Simulation summary

Task: estimate the PBEsol on r2SCAN geometries result for W on Ni's site in amorphous Ni50Zr50 (mean over sites) (remark: the same calculation in r2SCAN missed its lab check; a learned potential made the glass; only 1 site gave a value; sites were chosen for an easy hop of the host's atom).
Answer: vacancy-hop activation energy relative to Ni self-diffusion (migration barrier difference minus binding energy) 0.24 eV

Q: What does harmonic transition-state theory on r2SCAN+rVV10//rev-vdW-DF2 give for the reaction Zr(CH3)2Cp2* + H* → Zr(CH3)Cp2* + CH4* on Al-terminated D023-ZrAl3(110) (remark: the same calculation in rev-vdW-DF2 missed its lab check on barriers; the barrier may be far too high, as the path may not begin at the reactant's lowest pose)?
A: The log10 k_fwd (s⁻¹ per site, unit coverages) at 200 °C is 1.8, the log10 k_fwd (s⁻¹ per site, unit coverages) at 300 °C is 3.7, the log10 k_fwd (s⁻¹ per site, unit coverages) at 400 °C is 5.0 and the log10 kb (s⁻¹ per site, unit coverages) at 300 °C is -5.1.

Q: What does PBEsol on r2SCAN geometries give for dissolved Sb in TiSi (Pnma) (rich limits set by the pure elements or spontaneous vacancies, ignoring other compounds) (remark: not checked against measurements)?
A: The Q_int (equilibrium, Ti-rich, from the most stable site) is 7.46 eV and the Q_int (equilibrium, Si-rich, from the most stable site) is 5.75 eV.

Q: What does PBEsol give for the band of the antisymmetric Ru-C stretch of CH bonded to two C and Ru (mixed with the skeletal bend at CH bonded to two C and Ru; 2 modes per cell) at the reacting site after the step RuCp2 → Ru(C5H5)* + C5H5* on Ru(0001), with a quarter layer of O in hcp hollows (2×2) (lateral cell size 1.0 nm²) (remark: not checked against measurements; the product may have lower forms)?
A: The per-cell infrared absorption intensity for light polarized normal to the surface is 0.4 km/mol.